DFT results

RhAg3Zn4 (P4/mmm) by r2SCAN meta-GGA => plasma frequency 6.63 eV, r.m.s. Fermi speed 9.89 ×10⁵ m/s, product of resistivity and mean free path 11.7 ×10⁻¹⁶ Ω m², minimum plasma frequency 5.83 eV, ω_p,max 7.00 eV, resistivity–mean free path product along the best axis 10.6 ×10⁻¹⁶ Ω m²
Cs2NaLuI6 (Fm-3m, #225) by r2SCAN+rVV10 => electric field gradient V_zz at Cs 0.00 ×10²¹ V/m², electric field gradient V_zz at Na 0.00 ×10²¹ V/m², electric field gradient V_zz at Lu 0.00 ×10²¹ V/m², electric field gradient V_zz at I 16.3 ×10²¹ V/m², EFG asymmetry (I) 0.00, absolute value of eQV_zz/h at the iodine nucleus 271 MHz
Pd4Pt5Cu2 (C2/m, #12) by r2SCAN meta-GGA => CIE 1976 lightness 88, redness (a*) 0.00, CIELAB b* 5, CIELAB chroma C* 5
BaBeUN3 (P21/m, #11) by r2SCAN meta-GGA => electron DOS mass m_de 1.2 m₀, effective density of states in the conduction band at room temperature 3.4e+19 cm⁻³, energy distance to the next-lowest conduction band with the same spin orientation 0.02 eV, effective mass of holes 40 m₀, effective hole mass for density of states calculations 17 m₀, effective valence band density of states (300 K) 1.7e+21 cm⁻³